First-principles data

## LiMoO2 (R-3m)
r2SCAN+U results
r.m.s. amplitude of thermal vibration of Li along the c-axis at T = 298 K: 0.112 angstrom
√⟨u_⊥c²⟩ of Li at 298 K: 0.163 angstrom
r.m.s. amplitude of thermal vibration of Mo along the c-axis at T = 298 K: 0.067 angstrom
√⟨u_⊥c²⟩ of Mo at 298 K: 0.071 angstrom
r.m.s. amplitude of thermal vibration of O along the c-axis at T = 298 K: 0.080 angstrom
√⟨u_⊥c²⟩ of O at 298 K: 0.085 angstrom

## Ga4SnS7 (Pc)
DFT (r2SCAN) results
rms displacement of Ga along the a axis at 298 K: 0.103 angstrom
u_rms(Ga) along b at 298 K: 0.109 angstrom
r.m.s. amplitude of thermal vibration of Ga along the c-axis at T = 298 K: 0.108 angstrom
rms displacement of Sn along the a axis at 298 K: 0.130 angstrom
u_rms(Sn) along b at 298 K: 0.121 angstrom
r.m.s. amplitude of thermal vibration of Sn along the c-axis at T = 298 K: 0.172 angstrom

## Sr6CaZr(BO3)6 (R-3)
DFT (r2SCAN) results
r.m.s. amplitude of thermal vibration of B along the c-axis at T = 298 K: 0.081 angstrom
√⟨u_⊥c²⟩ of B at 298 K: 0.083 angstrom
r.m.s. amplitude of thermal vibration of O along the c-axis at T = 298 K: 0.095 angstrom
√⟨u_⊥c²⟩ of O at 298 K: 0.104 angstrom

## Rb3Sr2UO6 (C2/m)
r2SCAN+U results
rms displacement of U along the a axis at 298 K: 0.063 angstrom
u_rms(U) along b at 298 K: 0.063 angstrom
r.m.s. amplitude of thermal vibration of U along the c-axis at T = 298 K: 0.074 angstrom
rms displacement of O along the a axis at 298 K: 0.091 angstrom
u_rms(O) along b at 298 K: 0.092 angstrom
r.m.s. amplitude of thermal vibration of O along the c-axis at T = 298 K: 0.096 angstrom